DFT results

compound  system  theory  remark  0 K thermochemical threshold energy [eV]
reaction SnHBr₃(g) + e⁻ → SnHBr₂(g) + Br⁻(g)  -  PBE0-D3(BJ)//ωB97X-D3(BJ)  not checked against measurements  -0.14
OH⁺ + Ru(OH)₂ + 2e⁻ fragmentation channel of gas-phase Ru(OH)₃ under electron impact  -  r2SCAN-D4//ωB97X-D3(BJ)  not checked against measurements  16.19
the gas-phase dissociative ionization e⁻ + In(SH)2 → In(SH)⁺ + SH + 2 e⁻  -  PBE0-D3(BJ)//ωB97X-D3(BJ)  not checked against measurements  9.92
the gas-phase dissociative electron attachment e⁻ + Hdmap → dmap⁻ + H  parent molecule: 1-dimethylamino-2-propanol, dmap: 1-dimethylamino-2-propoxyl radical  B2GP-PLYP-D3(BJ)//ωB97X-D3(BJ)  not checked against measurements  2.57
electron-induced ion-pair dissociation of gaseous AlH₃(NH₃) into NH₃⁺ and AlH₃⁻  -  CCSD(T)//ωB97X-D3(BJ)  not checked against measurements  10.89
e + MnH₂ → H + MnH+ + 2e (dissociative ionization, gas phase)  -  r2SCAN-D4//ωB97X-D3(BJ)  not checked against measurements  10.00
gas-phase dissociative ionization e⁻ + SiMe(NCO) → Si(NCO)⁺ + CH3 + 2 e⁻  -  CCSD(T)//ωB97X-D3(BJ)  not checked against measurements  10.02
HSO₂⁺ (rearranged) + H + 2e⁻ channel in the electron ionization of gas-phase SO₂H₂  -  ωB97M-V//ωB97X-D3(BJ)  not checked against measurements  10.71
gas-phase dissociative ionization e⁻ + acnac → CH3C(O)CHC(CH3)NCH2⁺ + H + 2 e⁻  parent molecule: the neutral radical of the 4-methylamino-3-penten-2-onato ligand  CCSD(T)//ωB97X-D3(BJ)  not checked against measurements  10.05
the gas-phase dissociative ionization e⁻ + InMe(OH)2 → In(OH)2 + CH3⁺ + 2 e⁻  -  CCSD(T)//ωB97X-D3(BJ)  not checked against measurements  12.50
gas-phase dissociative electron attachment e⁻ + TiCpF2 → TiCpF⁻ + F  -  r2SCAN-D4//ωB97X-D3(BJ)  not checked against measurements; a ground state's spin is unsure  5.70
gas-phase dissociative ionization e⁻ + SiMe3(NiPr2) → SiMe2(NiPr2)⁺ + CH3 + 2 e⁻  -  ωB97M-V//ωB97X-D3(BJ)  not checked against measurements  9.03
gas-phase reaction e + SnFCl₃ → SnFCl₂ + Cl⁺ + 2e  -  PBE0-D3(BJ)//ωB97X-D3(BJ)  not checked against measurements  16.46
formation of the SiHBrI⁺/I⁻ ion pair in electron collisions with free SiHBrI₂ molecules  -  PBE0-D3(BJ)//ωB97X-D3(BJ)  not checked against measurements  7.59
gas-phase dissociative electron attachment e⁻ + Hf(OMe)3 → Hf(OMe)2⁻ + OCH3  -  CCSD(T)//ωB97X-D3(BJ)  not checked against measurements  4.68
gas-phase reaction e + BrF₄ → BrF₃ + F⁺ + 2e  -  CCSD(T)//ωB97X-D3(BJ)  not checked against measurements  18.31
gas-phase dissociative electron attachment e⁻ + SiPh(OMe) → Si(OMe)⁻ + Ph  -  B2GP-PLYP-D3(BJ)//ωB97X-D3(BJ)  not checked against measurements  3.33
electron-impact ion-pair formation from gas-phase ScH₂(NH₂) giving rearranged ScH(NH₂)⁺ and H⁻  -  CCSD(T)//ωB97X-D3(BJ)  not checked against measurements; a ground state's spin is unsure  9.02
gas-phase reaction e + PHCl → PCl + H⁺ + 2e  -  PBE0-D3(BJ)//ωB97X-D3(BJ)  not checked against measurements  16.60
gas-phase dissociative electron attachment e⁻ + TeEtF → TeF⁻ + C2H5  -  r2SCAN-D4//ωB97X-D3(BJ)  not checked against measurements  -0.02
electron-induced ion-pair dissociation of gaseous Ir(CO)₃ into CO⁺ and Ir(CO)₂⁻  -  B2GP-PLYP-D3(BJ)//ωB97X-D3(BJ)  not checked against measurements  13.17
dissociative attachment process e + Si(CF₃)Cl₂ → Cl + Si(CF₃)Cl⁻ in the gas phase  -  ωB97M-V//ωB97X-D3(BJ)  not checked against measurements  1.46
gas-phase ion-pair formation e⁻ + TiCp(NH2)2 → TiCp(NH2)⁺ + NH2⁻ + e⁻  -  r2SCAN-D4//ωB97X-D3(BJ)  not checked against measurements  9.28
the gas-phase dissociative ionization e⁻ + HfF4(NH3) → HfF4⁺ + NH3 + 2 e⁻  -  r2SCAN-D4//ωB97X-D3(BJ)  not checked against measurements  14.73